Simulation summary

ordered CsPbCl₂.₅Br₀.₅ in Amm2, orthorhombic | r²SCAN | mean electronic relative permittivity: 3.564 | long-wavelength refractive index (mean over directions): 1.888
Hg3PClI2 in Pm | PBEsol (remark: doubtful) | mean electronic relative permittivity: 8.799 | long-wavelength refractive index (mean over directions): 2.966
SrCa₂Sb₂ in P3̄m1, trigonal | EV93 | mean electronic relative permittivity: 7.558 | long-wavelength refractive index (mean over directions): 2.749
SrCdC2N4 in Cmcm | PBEsol | mean electronic relative permittivity: 3.575 | long-wavelength refractive index (mean over directions): 1.891
SnHgS₂ in P3m1, trigonal | PBEsol (remark: doubtful) | mean electronic relative permittivity: 8.804 | long-wavelength refractive index (mean over directions): 2.967
CdGaAlSTe2Se in P1 | r2SCAN+D3(BJ) | mean electronic relative permittivity: 6.629 | long-wavelength refractive index (mean over directions): 2.575
SrNiSO₆ in P312, trigonal | LDA (remark: doubtful) | mean electronic relative permittivity: 6.312 | long-wavelength refractive index (mean over directions): 2.512
CsVOBrCl₃ in P1, triclinic, -2% isotropic strain within the (100) plane | r²SCAN (remark: doubtful) | mean electronic relative permittivity: 3.358 | long-wavelength refractive index (mean over directions): 1.832
ordered Cd₀.₅Hg₀.₅C₂N₂S₂ in I4̄, tetragonal | PBEsol | mean electronic relative permittivity: 3.431 | long-wavelength refractive index (mean over directions): 1.852 | birefringence (extraordinary less ordinary index): -0.175; vs lab value: refractive index 2.003 (at 530 nm, in the basal plane, 300 K)
Na₂YScSe₃S in Pm, monoclinic | r2SCAN+D3(BJ) | mean electronic relative permittivity: 5.647 | long-wavelength refractive index (mean over directions): 2.376
K₂CaSnGeS₄ in Cm, monoclinic | r²SCAN | mean electronic relative permittivity: 6.114 | long-wavelength refractive index (mean over directions): 2.473
BaScAgS₂Te in Cmcm, orthorhombic | r²SCAN (remark: doubtful) | mean electronic relative permittivity: 7.224 | long-wavelength refractive index (mean over directions): 2.688